Simulation summary

Calculations on Ta2TiVO8 (Cm, monoclinic) with r²SCAN yield an electronic DOS in a window of about ±0.4 eV centered on the Fermi energy of 0.255 states/eV per atom, a spin polarisation in the vicinity of the Fermi level of 56.49 % and a largest on-site spin moment of 1.517 Bohr magnetons.
Calculations on a (10-10)-oriented slab of InGaAlAs3 (~7 Å thick, indexed on the ordered crystal's axes) with GGA-PBEsol yield an electron affinity (EA) of 4.04 eV.
Calculations on the (1 1 0) face of RbNaTiF6 (F-43m, cubic) (12.0 Å thick film) with GGA-PBE yield an ionization potential (IP) of 8.33 eV.
With GGA-PBE, we obtain for ruthenium-site gold (next to 12 Ru) in Ru3Rh (P-6m2, hexagonal) (biaxial ε∥ = -0.5% on (0001), 8.33% Au) an a-axis lattice constant of 2.709 angstrom, a c lattice constant of 8.735 angstrom, an average distance from the dopant site to its 12 nearest neighbors of 2.711 angstrom and a per-atom volume change ΔV/V0 of 0.929 %.
Calculations on a neutral Cd interstitial in Pd5CdAs (P4/mmm) (28-atom cell, from the pure elements) with r²SCAN yield a defect formation enthalpy ΔHf of 0.88 eV.
With GGA-PBEsol, we obtain for a neutral native oxygen interstitial in MgGeO3 (R32, rhombohedral) (40-site supercell) a displacement d_max of the most displaced host atom of 0.703 angstrom.
With GGA-PBE, we obtain for the (11-20) surface of CoAuAl3 (P3m1) (6.1 Å film) an electronic DOS in a window of about ±0.2 eV centered on the Fermi energy of 0.450 states/eV per atom.
Calculations on a sheet of PbZnSeTe (R3m) (4 layers) with PBE+D3(BJ) yield a mean NN distance of 2.692 angstrom, a thickness t measured between outermost atomic centres of 28.87 angstrom and an average layer spacing d_avg of 7.962 angstrom.
Calculations on a neutral titanium vacancy in a sheet of TiS3 (32-site supercell) with HSE yield a theoretical maximum bandgap in the neighbourhood of the Fermi energy of 0.614 eV and a theoretical highest occupied to lowest unoccupied eigenvalue gap of 0.212 eV.
Calculations on the (10-10) face of CuAl3 (P-3m1, trigonal) (4.8 Å thick film) with WC (remark: doubtful: it includes the strain energy of another functional's geometry) yield a surface energy γ of 0.73 J/m².
Calculations on TaNbC (P3m1, trigonal) with r²SCAN yield an electronic DOS in a window of about ±0.4 eV centered on the Fermi energy of 0.290 states/eV per atom.
With GGA-PBEsol, we obtain for a neutral Ca vacancy in CsCaBr3 (P63/mmc) (30-atom cell) a total spin magnetic moment of the cell of 2 Bohr magnetons.